First-principles data

Ba3Zn2NiO6 (space group C2) by rigid-ion Morse (force field) → volume 17.1 Å³ per atom
Zn3SeTe2 (space group P6_3mc) by PET-OMat-S (machine-learned potential) → elastic constant C44 17.94 GPa, Poisson's ratio (Hill average) 0.292, longitudinal speed of sound in a polycrystal 3.738 km/s, transverse speed of sound in a polycrystal 2.026 km/s, elastic Debye temperature 222.8 K